Simulation summary

Ca2ZnWO6 in C2/m
functional: HSE06
electronic part of the relative permittivity (εel): 4.18
RI: 2.04
birefringence δ: 0.018
below-bandgap Fresnel reflectance: 0.118
electronic polarizability: 14.4 Å³ per formula unit

SrAg4Sb2 in R-3m
functional: r2SCAN + SOC
remark: The undoped crystal's own electrons and holes change the coefficient by 10 μV/K or more up to 10²¹ per cm³ at 300 K, up to 10²¹ at 600 K and up to 10²¹ at 900 K, and the second set's often at heavier doping and lower temperature too. Those values, of which some even have their sign reversed, hang on the overlap, and on giving electrons and holes the same relaxation time. r2SCAN can close a real gap. HSE06 gives these bands no gap
a-axis Seebeck coefficient αa (undoped, T = 300 K): 2 μV/K
a-axis Seebeck coefficient αa (undoped, T = 600 K): 2 μV/K
a-axis Seebeck coefficient αa (undoped, T = 900 K): 2 μV/K
thermoelectric power of the undoped crystal parallel to the c axis at 300 K: -37 μV/K
thermoelectric power of the undoped crystal parallel to the c axis at 600 K: -71 μV/K
thermoelectric power of the undoped crystal parallel to the c axis at 900 K: -96 μV/K

IrPSe in Pca2_1, calculated at 600 K
functional: r2SCAN
cubic anharmonic force as a percentage of the harmonic force at classical thermal displacements: 13
four-phonon share of heat-carrying phonon scattering in per cent: 5
off-diagonal contribution to lattice thermal conductivity in percent: 1

GaSiAsTe in P3m1
functional: HSE06
electronic part of the relative permittivity (εel): 9.26
RI: 3.04
birefringence δ: 0.485
below-bandgap Fresnel reflectance: 0.255
electronic polarizability: 18.4 Å³ per formula unit